Calculated properties

## ZrSnSe4 (P2/c), sheet, 1 layer
HSEsol results
remark: doubtful: this k-mesh is coarse for a metal
electron affinity: 5.46 eV

## CdGeBr4 (C2/m), sheet, 2 layers
rev-vdW-DF2 results
electron affinity: 4.24 eV

## Sc2Zr2O7 (C2/m), (010) surface, 8.9 Å film
HSE12 results
electron affinity: 2.29 eV

## SrO4Cl2, sheet
HSE06 results
electron affinity: 1.07 eV

## NiAs-type MgTe (P63/mmc), (11-20) surface, 8.4 Å film
HSE12s results
electron affinity: 3.85 eV

## SiC, P substituting for Si in a sheet, 4.17% P
PBEsol results
electron affinity: 2.94 eV

## CaO$_{6}$SnTe (11$\bar{2}$0) surface (P312), 10.6 Å thin film
PBEsol results
electron affinity: 5.48 eV

## Cl$_{2}$FRb (110) surface (P4/mmm), 11.2 Å thin film
PBEsol results
electron affinity: 3.79 eV

## Mg4CdTe5 (R3m), (11-20) surface, 9.1 Å film
PBEsol results
electron affinity: 3.51 eV

## BaSI (C2/m), (010) surface, 9.5 Å film
HSE06 results
electron affinity: 2.50 eV

## InS (R$\bar{3}$m), 2D slab, number of layers: 3
HSE06+D3 results
electron affinity: 4.41 eV

## I$_{4}$InLiO$_{12}$, titanium replacing iodine (site 2 of 2) in a sheet, 1 out of 8
PBEsol results
remark: doubtful
electron affinity: 6.19 eV

## orthorhombic AgInS$_{2}$ (100) surface, 14.0 Å thin film
HSE06 results
electron affinity: 4.58 eV

## Sn2TeSe6, neutral Te-on-Sn antisite in a sheet, 27-atom cell
r2SCAN+D3(BJ) results
electron affinity: 4.96 eV

## CdS$_{5}$Zn$_{4}$ (100) surface (Imm2), 5.8 Å thin film
PBEsol results
electron affinity: 3.72 eV

## BaBiLi (100) surface (P4/nmm), 12.4 Å thin film
PBEsol results
electron affinity: 2.20 eV